Formula	Space group	Case	Functional	Remark	Isotropic hyperfine constant a(²⁹Si) [MHz]	²⁹Si anisotropic HFCC A$_{aniso}$ (A∥ = A$_{iso}$ + 2A_aniso) [MHz]
4H-SiC	P63mc	Al on Si's site next to vanadium (V, which isn't a vacancy) on Si's site, 4H polytype, charge -1, spin 1/2, on the hexagonal site of Si and the quasi-cubic site of Si, about Cs symmetry, nucleus: Si with 4 C at 1.84 to 1.90 Å, 3.11 Å from the atom with the most spin, mean of 2 alike	DD-PBE0 on HSE06 geometries	the isotropic part lacks core polarization	-28.9	-1.66